formula & symmetry & case & functional & remark & result \\
\hline
RbAlO$_{2}$ (rubidium aluminum oxide) & Fd$\bar{3}$m & - & r2SCAN & - & formation enthalpy -2.77 eV atom⁻¹ \\
LiGaW$_{2}$O$_{8}$ (lithium gallium tungsten oxide) & P2/c & - & r2SCAN & - & phonon free energy F$_{ph}$(50 K) 74 meV atom⁻¹; phonon free energy F$_{ph}$(100 K) 73 meV atom⁻¹; phonon free energy F$_{ph}$(200 K) 65 meV atom⁻¹; phonon free energy F$_{ph}$(298 K) 50 meV atom⁻¹; phonon free energy F$_{ph}$(600 K) -30 meV atom⁻¹; phonon free energy F$_{ph}$(1000 K) -190 meV atom⁻¹ \\
strontium hexahydroxocuprate(II) & #14 & - & r2SCAN & - & rms vibrational amplitude of strontium along a single axis at T = 298 K 0.092 Å; rms vibrational amplitude of copper along a single axis at T = 298 K 0.090 Å; rms vibrational amplitude of oxygen along a single axis at T = 298 K 0.106 Å; rms vibrational amplitude of hydrogen along a single axis at T = 298 K 0.154 Å \\
chopinite Mg3(PO4)2 & P21/c & electrons & r2SCAN with spin–orbit coupling & - & thermoelectric power at 300 K and a carrier density of 1e+18 cm⁻³ -397 μV K⁻¹; thermoelectric power at 300 K and a carrier density of 1e+19 cm⁻³ -207 μV K⁻¹; thermoelectric power at 300 K and a carrier density of 1e+20 cm⁻³ -65 μV K⁻¹ \\
Ni$_{3}$Cr$_{2}$O$_{8}$ (nickel chromium oxide) & C222$_{1}$ & - & r2SCAN+U & - & phonon free energy F$_{ph}$(50 K) 71 meV atom⁻¹; phonon free energy F$_{ph}$(100 K) 70 meV atom⁻¹; phonon free energy F$_{ph}$(200 K) 63 meV atom⁻¹; phonon free energy F$_{ph}$(298 K) 49 meV atom⁻¹; phonon free energy F$_{ph}$(600 K) -31 meV atom⁻¹; phonon free energy F$_{ph}$(1000 K) -190 meV atom⁻¹ \\
BiCuMo$_{2}$O$_{8}$ (bismuth copper molybdenum oxide) & P1 & - & HSE06 with spin–orbit coupling & - & ratio of electrical conductivity to relaxation time at 900 K without doping 0.00054 ×10¹⁸ per Ω m s \\
Ta$_{9}$VO$_{25}$ (tantalum vanadium oxide) & I$\bar{4}$ & - & r2SCAN & signs depend on the cell's orientation & ionic contribution to the Pockels coefficient r$_{51}$ 0.58 pm/V; ionic contribution to the Pockels coefficient r$_{63}$ 0.12 pm/V; ionic contribution to the Pockels coefficient r$_{13}$ 0.12 pm/V; ionic contribution to the Pockels coefficient r$_{41}$ -0.16 pm/V \\
InAlN2 & Pmc21 & - & HSE06 & - & high-frequency relative permittivity 5.22; RI 2.29; optical anisotropy Δn 0.059; below-gap reflectance 0.153; electronic dipole polarizability 7.13 Å³ per formula unit \\
CdCl$_{2}$ (cadmium chloride) & R$\bar{3}$m & at 300 kelvin & r2SCAN+rVV10 & - & phonon thermal conductivity in the a direction inside one 100 nm grain 2.8 W/mK; intragranular κ$_{lat}$ along the b axis (grain size 100 nm) 2.8 W/mK; κ$_{L}$ along c in a single 100 nm grain 0.58 W/mK \\
Na$_{3}$Li$_{3}$Cr$_{2}$F$_{12}$ garnet & - & - & r2SCAN+U & - & Na-projected mean phonon frequency 173 cm-1; Li-projected mean phonon frequency 459 cm-1; Cr-projected mean phonon frequency 344 cm-1; F-projected mean phonon frequency 297 cm-1 \\
Ag$_{2}$Ga$_{2}$Te$_{3}$Se & C2 & - & r2SCAN with spin–orbit coupling & The undoped crystal's own electrons and holes change the coefficient by 10 μV/K or more up to 10¹⁸ per cm³ at 900 K, and the second set's often at heavier doping and lower temperature too. Those values hang on the gap, and on giving electrons and holes the same relaxation time. r2SCAN usually makes a gap too narrow. HSE06 gives these bands a gap of 1.11 eV & n$_{i}$(600 K) 1.3e+16 per cm³; n$_{i}$(900 K) 2.5e+17 per cm³ \\
BaLaCuTeS$_{2}$ & Cmcm & CB electrons & r2SCAN with spin–orbit coupling & - & highest power factor normalised by the relaxation time at 300 K 4.5 ×10¹⁰ W/(m K² s); highest power factor normalised by the relaxation time at 600 K 12 ×10¹⁰ W/(m K² s); highest power factor normalised by the relaxation time at 900 K 20 ×10¹⁰ W/(m K² s) \\
La$_{2}$B$_{4}$O$_{9}$ & P$\bar{1}$ & CB electrons & r2SCAN with spin–orbit coupling & The electrons are so heavy that they may hop rather than move in bands, which the calculation assumes & thermoelectric power at 300 K and a carrier density of 1e+18 cm⁻³ -785 μV K⁻¹; thermoelectric power at 300 K and a carrier density of 1e+19 cm⁻³ -587 μV K⁻¹; thermoelectric power at 300 K and a carrier density of 1e+20 cm⁻³ -388 μV K⁻¹; thermoelectric power at 300 K and a carrier density of 1e+21 cm⁻³ -185 μV K⁻¹ \\
MnF4 & I41/a & at 600 K & r2SCAN+U & - & median speed of heat-carrying phonons along the highest-κ direction 2.0 km/s; median lifetime of heat-carrying phonons along the direction of highest thermal conductivity 4.5 ps \\
Pb3AlF9·H2O & P-1 & - & r2SCAN & - & ε$_{s}$ 26.2 \\
ZnMnTi(PO4)3 & Cc & - & r2SCAN+U & - & phonon free energy F$_{ph}$(50 K) 90 meV atom⁻¹; phonon free energy F$_{ph}$(100 K) 89 meV atom⁻¹; phonon free energy F$_{ph}$(200 K) 81 meV atom⁻¹; phonon free energy F$_{ph}$(298 K) 67 meV atom⁻¹; phonon free energy F$_{ph}$(600 K) -8 meV atom⁻¹; phonon free energy F$_{ph}$(1000 K) -158 meV atom⁻¹ \\